Computed values

Formula  System  Method  Remark  Result
the 180° domain wall on (11-20) in wurtzite AgI  the armchair inversion boundary  HSE06 on r2SCAN+rVV10 geometries  not checked against measurements; small changes of the gap are unreliable  theoretical band gap (of a single domain, on the supercell's k-mesh) 2.53 eV; theoretical band gap (with the walls, on the supercell's k-mesh) 2.46 eV; valence band edge relative to a single domain's -0.02 eV; conduction band edge relative to a single domain's -0.09 eV
tetragonal (P42/nmc) ZrO2 co-doped with 3.12 at.% Ca and 6.25 at.% Nb (cation basis)  σ = 0, single SQS configuration, Zr29Nb2CaO64  HSE06 hybrid DFT  not checked against measurements  theoretical band gap (counting any defect levels) 5.09 eV
P42/nmc Hf0.5Zr0.5O2 containing 3.12 cation% La, 3.12 cation% Sc and compensating vacancies on 1.56% of O sites  σ = 0, single SQS configuration, Hf15Zr15LaScO63  GGA-PBEsol  not checked against measurements; the tetragonal cell is distorted, and is tetragonal only on average  theoretical band gap (counting any defect levels) 4.05 eV
wurtzite Al0.67Sc0.33N with 8.33% In on the cation sublattice  σ = 0, single SQS configuration, Al28Sc16In4N48  HSE06 on r2SCAN+rVV10 geometries  this method missed its lab check  theoretical band gap (counting any defect levels) 4.31 eV
rutile TiO2 codoped with 1 Al_Ti and 1 Ta_Ti per 8 f.u.  lowest-energy config. found, stress = 0, SG Cm  HSE06 on r2SCAN+rVV10 geometries  not checked against measurements  theoretical band gap 3.56 eV
antipolar orthorhombic (Pbca) HfO2 with Mg on 3.12% of the cation sites and compensating vacancies on 1.56% of the O sites  clamped to the polar phase's (111) plane at -3% biaxial strain, in its own lowest orientation, one quasi-random Hf31MgO63 cell  r2SCAN meta-GGA  not checked against measurements  theoretical band gap (counting any defect levels) 4.47 eV
Te-substituted rutile TiO2 (1 Te_Ti per 8-f.u. cell)  stress-free, space group Cm  HSE06 on r2SCAN+rVV10 geometries  not checked against measurements  theoretical band gap 1.91 eV
wurtzite Al0.67Sc0.33N with 8.33% La on the cation sublattice  (0001)-oriented film at 0% epitaxial strain, biaxial, one Al28Sc16La4N48 special quasirandom structure, uniform switching through the hexagonal layered (h-BN-type) phase  HSE06 on r2SCAN+rVV10 geometries  -  theoretical band gap (at the transition state) 2.18 eV
tetragonal (P42/nmc) Hf0.5Zr0.5O2 with Si on 6.25% of the cation sites  clamped to the polar phase's (001) plane at +2% biaxial strain, in its own lowest orientation, one quasi-random Hf15Zr15Si2O64 cell  HSE06 on r2SCAN+rVV10 geometries  not checked against measurements; the tetragonal cell is distorted, and is tetragonal only on average  theoretical band gap (counting any defect levels) 5.72 eV
Gd/Ce co-doped ZrO2 (12.5/6.25 cat.%, antipolar o-phase, Pbca) with 3.12% of its O sites vacant for charge balance  σ = 0, single SQS configuration, Zr26Gd4Ce2O62  r2SCAN meta-GGA  not checked against measurements; the antipolar phase is strongly distorted; 4f levels left out  theoretical band gap (counting any defect levels) 2.13 eV
zinc blende AlN with La on 4.17% of the cation sites  stress-free, one quasi-random Al46La2N48 cell  GGA-PBEsol  the same calculation in HSE06 missed its lab check  theoretical band gap (counting any defect levels) 2.73 eV
tetragonal (P42/nmc) ZrO2 with Ce on 6.25% of the cation sites  clamped to the polar phase's (001) plane at -1% biaxial strain, in its own lowest orientation, one quasi-random Zr30Ce2O64 cell  DFT-LDA  not checked against measurements  theoretical band gap (counting any defect levels) 2.56 eV